DFT results

rhombohedral O15Sc16 [R-3m, no. 166] by DFT-r2SCAN → volume 11.4 Å³/atom
hexagonal GaIrLa [P63/mmc, no. 194] by DFT-r2SCAN → volume 22.3 Å³/atom